DFT results

* ZrCp(NMe2)3 adsorbed on amorphous SiO2 with 4.1 OH per nm², coverage 0.69 per nm², reacted: ZrC11H24N3 (with H from the surface, on O): r2SCAN+rVV10 (remark: this method missed its lab check; one small patch, and a learned potential made the glass; the surface is metastable, as it has a lower form; other products may be lower) reactive chemisorption energy, gas-phase reference (negative = exothermic) -2.26 eV